r²SCAN+U run on Bi2 Li4 O10 W1 [Pc] (remark: the crystal is unstable) finished: reaction energy for O₂ evolution = -2.01 eV per molecule
DFT-r2SCAN run on Ru2PtZn6 [I4/mmm] finished: mean atomic volume = 13.7 Å3/atom
a learned potential, on slabs that it relaxed and DFT didn't run on As1 Na1 P5 Pd3 [C2/c] finished: area-weighted surface energy of the Wulff shape (MLIP-relaxed slabs, no DFT relaxation) = 1.01 J m⁻², surface area share of the dominant form in the equilibrium morphology (slabs relaxed by ML potential, not DFT) = 50 %, equilibrium morphology flatness from MLFF-optimised slabs without DFT re-optimisation = 2.17, Wulff shape elongation (MLIP-relaxed slabs, no DFT relaxation) = 1.03, sphericity of the equilibrium crystal shape from slabs relaxed with a machine-learning potential rather than DFT = 0.82
r²SCAN+rVV10 run on KNi4Sc16Ge4Te16 [P2/m] finished: density ρ = 5.31 g/cm³, energy above the convex hull of competing phases = 32 meV per atom, crystal binding energy relative to isolated atoms = 4.77 eV/atom, Fermi-level density of states = 0.17 per eV per atom
DFT-r2SCAN run on CsW9N12 [P-62m] finished: net magnetization = 0.00 μB/atom
DFT-r2SCAN run on TaFeCo [Imma], (103) surface finished: surface energy γ = 2.82 J m⁻²
DFT-r2SCAN run on Ge1 La1 Sn1 [Cmcm] finished: theoretical band gap E_g = 0.00 eV
DFT-r2SCAN run on Ba1 Ca3 Os6 Si6 [P4mm] finished: theoretical band gap E_g = 0.00 eV
r²SCAN+rVV10 run on K1 Na1 Nb2 Te4 [P-3m1] finished: density ρ = 5.95 g/cm³, energy above the convex hull of competing phases = 35 meV per atom, crystal binding energy relative to isolated atoms = 3.98 eV/atom
DFT-r2SCAN run on LiNi6In13 [I-4m2] finished: elastic shear modulus = 36 GPa, E = 95 GPa
DFT-r2SCAN run on As4 Ga3 Na3 O12 [I-43d] finished: density ρ = 3.42 g/cm³, energy above the convex hull of competing phases = -4 meV per atom, crystal binding energy relative to isolated atoms = 4.35 eV/atom
DFT-PBEsol run on Hf4TaGe3 [I4/mcm] finished: enthalpy of formation = -0.68 eV/atom
r²SCAN+rVV10 run on 2H-MoSe2 [P63/mmc] finished: density ρ = 6.79 g/cm³, energy above the convex hull of competing phases = -240 meV per atom, crystal binding energy relative to isolated atoms = 4.54 eV/atom; vs lab value: density 6.9 g/cm³ (hexagonal, 298 K), cohesive energy 4.55 eV per atom (heats of formation)
DFT-r2SCAN run on Ti6O [P-31c], (11-24) surface finished: surface energy γ = 2.31 J m⁻²
DFT-r2SCAN run on Ni4 Sc1 Si1(100) surface [Cccm], ISPIN = 1 finished: surface energy γ = 2.12 J m⁻²
DFT-HSE06 run on Cu1 K2 P1 [Cmcm] finished: theoretical band gap E_g = 1.88 eV
r²SCAN+rVV10 run on Cu1 K1 S4 Sc2(0001) surface [R3m] (remark: may be polar) finished: surface energy γ = 1.23 J m⁻²
r²SCAN, against HSE06's band edges run on wurtzstannite copper zinc silicon selenide, H at an interstitial site (Hᵢ) finished: donor transition level below the conduction band minimum = 1.01 eV, defect acceptor level above the valence band edge = 0.67 eV, min(E_T − E_V, E_C − E_T) for the deepest defect level = 0.67 eV, formation energy of H_i⁺ at the VBM = 1.26 eV
r²SCAN+rVV10 run on Ba3 Co1 O5 [P4/ncc] finished: enthalpy of formation = -2.48 eV/atom
r²SCAN+rVV10 run on Cl1 H2 La1 S2 [P2₁/m] finished: mean atomic volume = 19.2 Å3/atom
DFT-HSE06 run on Be1 Te2 Zn1 [P-4m2] finished: theoretical band gap E_g = 2.46 eV
DFT-r2SCAN run on C3 In1 Zr4 [P6₃/mmc] finished: elastic shear modulus = 115 GPa, E = 279 GPa
r²SCAN+U run on Al1 As1 Ni1 O5 [C2/c] (remark: the magnetic order is undecided) finished: maximum atomic magnetic moment μ_max = 1.69 μ_B, magnetization = 0.00 T, energy change from FM to the most stable non-FM ordering = 0.0 meV per magnetic atom
DFT-r2SCAN run on Ge2 Si1 Sn1(116) surface [I-42d] finished: surface energy γ = 1.01 J m⁻²